First-principles data

Formula & Symmetry & Case & Functional & Electron affinity χ [eV] \\
\hline
In$_5$N$_4$As & Imm2, orthorhombic & (100) facet, 7.3 Å film & r²SCAN & 4.55 \\